With DD-PBE0 on HSE06 geometries, we obtain for the gold-lithium pair (Au_Si–Li_i) in silicon-I (charge +1, spin 3/2, about C3v symmetry, nucleus: Si with 4 Si at 2.36 Å, 5.96 Å from the atom with the most spin, mean of 6 alike) (remark: the ground state is unsure) a net spin within the atom's Voronoi cell of 0.033 electrons.

Calculations on the lanthanum-hydrogen pair (La_Hf–H_i) in zircon-type hafnium silicate (charge +1, spin 1/2, about C1 symmetry, nucleus: Hf with 8 O at 2.03 to 2.30 Å, 2.08 Å from the atom with the most spin) with r2SCAN on HSE06 geometries (remark: the defect's images may have set the spin's place) yield a net spin within the atom's Voronoi cell of -0.011 electrons.

Calculations on a zinc-on-lanthanum substitution (Zn_La) in hexagonal lanthanum oxide (charge +1, spin 1, about Cs symmetry, nucleus: La with 7 O at 2.34 to 2.77 Å, 2.76 Å from the atom with the most spin) with HSE06 (remark: a lower, rearranged state exists) yield a net spin within the atom's Voronoi cell of -0.009 electrons, a PAW-sphere p spin population of the atom of -0.001 electrons, an atomic d spin population ρd (PAW sphere) of -0.004 electrons and a f-orbital spin population in the atom's PAW sphere of -0.001 electrons.

Calculations on rhodium in an interstitial position (Rh_i) in 4H-silicon carbide (space group P63mc, #186) (4H polytype, charge 0, spin 1/2, about C1 symmetry, nucleus: C with 3 Si at 1.77 to 1.97 Å and 1 Rh at 1.96 Å, with the most spin) with r2SCAN on HSE06 geometries yield a net spin within the atom's Voronoi cell of 0.417 electrons.

Calculations on the fluorine-zirconium pair (F_O–Zr_Hf) in ferroelectric orthorhombic hafnium oxide (charge 0, spin 1/2, on the O site with 3 Hf at a mean 2.10 Å, about C1 symmetry, nucleus: Hf with 7 O at 2.05 to 2.20 Å, 3.35 Å from the atom with the most spin) with DD-PBE0 on HSE06 geometries (remark: the electron may be partly the host's own) yield a net spin within the atom's Voronoi cell of 0.036 electrons.

Calculations on the aluminum-scandium pair (Al_Zr–Sc_Hf) in HZO (space group Pc, #7) (polar orthorhombic phase, Hf and Zr in alternate (001) planes, charge -1, spin 1/2, about C1 symmetry, nucleus: Hf with 7 O at 2.02 to 2.28 Å, 3.22 Å from the atom with the most spin) with r2SCAN on HSE06 geometries (remark: this charge is never the stable one) yield a net spin within the atom's Voronoi cell of -0.003 electrons.

With DD-PBE0 on HSE06 geometries, we obtain for the carbon-vacancy pair (C_Ge–V_Ge) in diamond-cubic germanium (at the measured lattice, charge -3, spin 1/2, about Cs symmetry, nucleus: Ge with 1 C at 1.99 Å and 3 Ge at 2.49 to 2.51 Å, 1.99 Å from the atom with the most spin, mean of 3 alike) a net spin within the atom's Voronoi cell of -0.002 electrons.

Calculations on the phosphorus-phosphorus pair (P_In–P_In) in zinc-blende indium phosphide (charge +1, spin 1/2, about C1 symmetry, nucleus: In with 4 P at 2.54 to 2.61 Å, 6.35 Å from the atom with the most spin) with HSE06 (remark: this charge is never the stable one) yield a net spin within the atom's Voronoi cell of 0.016 electrons, a PAW-sphere s spin population of the atom of 0.004 electrons, a PAW-sphere p spin population of the atom of 0.007 electrons and an atomic d spin population ρd (PAW sphere) of 0.003 electrons.

Calculations on an aluminum-on-silicon substitution (Al_Si) in zircon-type ZrSiO4 (charge 0, spin 1/2, about Cs symmetry, nucleus: Si with 4 O at 1.62 to 1.64 Å, 3.98 Å from the atom with the most spin) with DD-PBE0 on HSE06 geometries (remark: a lower, rearranged state exists) yield a net spin within the atom's Voronoi cell of 0.000 electrons.

With r2SCAN on HSE06 geometries, we obtain for a gallium-on-zirconium substitution (Ga_Zr) in monoclinic zirconia (space group P21/c, #14) (charge 0, spin 1/2, about C1 symmetry, nucleus: Zr with 7 O at 2.03 to 2.28 Å, 2.28 Å from the atom with the most spin) (remark: a lower, rearranged state exists) a net spin within the atom's Voronoi cell of -0.012 electrons.

With r2SCAN on HSE06 geometries, we obtain for the tin-hydrogen pair (Sn_Ga–H_i) in zinc-blende gallium arsenide (charge +1, spin 1/2, about C3v symmetry, nucleus: Ga with 4 As at 2.45 to 2.47 Å, 4.09 Å from the atom with the most spin, mean of 3 alike) (remark: this charge is never the stable one) a net spin within the atom's Voronoi cell of 0.018 electrons.

Calculations on the fluorine-fluorine pair (F_O–F_O) in α-quartz germanium dioxide (charge +1, spin 1/2, about C1 symmetry, nucleus: Ge with 4 O at 1.73 to 1.74 Å, 3.39 Å from the atom with the most spin) with r2SCAN on HSE06 geometries (remark: this charge is never the stable one) yield a net spin within the atom's Voronoi cell of 0.018 electrons.

Calculations on Mn on Al's site in wurtzite AlN (space group P63mc) (charge +2, spin 1, about C3v symmetry, nucleus: Mn with 4 N at 1.80 to 1.81 Å, part of the defect and with the most spin) with HSE06 yield a net spin within the atom's Voronoi cell of 2.205 electrons, a PAW-sphere s spin population of the atom of 0.016 electrons, a PAW-sphere p spin population of the atom of -0.015 electrons and an atomic d spin population ρd (PAW sphere) of 2.177 electrons.

With r2SCAN on HSE06 geometries, we obtain for C on O's site in bixbyite In2O3 (space group Ia-3) (charge +3, spin 1/2, about C1 symmetry, nucleus: C with 2 O at 1.28 Å and 1 In at 2.12 Å, part of the defect, 2.12 Å from the atom with the most spin) (remark: this charge is never the stable one) a net spin within the atom's Voronoi cell of 0.071 electrons.

Calculations on the nitrogen-oxygen pair (N_P–O_P) in zinc-blende gallium phosphide (charge 0, spin 1/2, about Cs symmetry, nucleus: P with 4 Ga at 2.35 to 2.38 Å, 5.51 Å from the atom with the most spin) with DD-PBE0 on HSE06 geometries yield a net spin within the atom's Voronoi cell of 0.014 electrons.

With r2SCAN on HSE06 geometries, we obtain for the cadmium-manganese pair (Cd_Ga–Mn_Ga) in α-gallium nitride (charge -1, spin 2, about Cs symmetry, nucleus: N with 1 Mn at 1.87 Å, 2 Ga at 1.90 Å and 1 Cd at 2.22 Å, 1.87 Å from the atom with the most spin) a net spin within the atom's Voronoi cell of -0.021 electrons.